HSE06 ΔSCF on r2SCAN+rVV10 geometries gives a surface Hf atom (bonded to 6 O, and to Cl of the adsorbate; 1.4 Å below the adsorbate-free surface's top heavy atom) beside intact adsorbed Cl2 on clean monoclinic HfO<sub>2</sub>(-111) surface (coverage 0.76 per nm²) (remark: its lab check passed, but had no case like this; its calibration, in a metal, may not carry over; at best metastable, as a reacted form is lower; less sure for a transition metal in a compound) a Hf 4f7/2 binding energy (referenced to the vacuum level of the adsorbate-free surface, calibrated to one measured line) of 21.61 eV.